According to a mean-field microkinetic model on optB88-vdW//rev-vdW-DF2 (worse than guessing on published processes), three-reactant thermal ALD of ruthenium on the Ru(0001) facet, with a [RuCl2(CO)3]2 dose, then an O2 dose, then a CH3OH dose (doses: 10 Pa for 2 s then 100 Pa for 10 s then 100 Pa for 10 s, with 5 s purges) (remark: this model missed its lab check; the model has no sink for the precursor's carbon, so any that stays limits growth; no growth of Ru, with solid RuO2 favoured; that may be false, as this functional puts deposition too far uphill) has a net Ru growth per cycle (100 °C) of 0.00 atoms/nm², a net Ru growth per cycle (200 °C) of 0.00 atoms/nm², a net Ru growth per cycle (300 °C) of 0.00 atoms/nm² and a net Ru growth per cycle (400 °C) of 0.00 atoms/nm².

According to a mean-field microkinetic model on rev-vdW-DF2 (worse than guessing on published processes), thermal ALD of RuSi on Ru/Si-terminated CsCl-type RuSi(110) from Ru3(CO)12, then SiH3Cl (doses: 10 Pa for 2 s then 100 Pa for 10 s, with 5 s purges) (remark: this model missed its lab check; growth from the precursor alone may be false; the model has no sink for the precursor's carbon, so any that stays limits growth; saturation is unsure, as dense layers rebuild the surface; unlimited, CVD-like growth from an endless supply of gas, off the film's composition) has a net Ru growth per cycle (300 °C) of 57000 atoms/nm² and a net Si growth per cycle (300 °C) of 8.3 atoms/nm².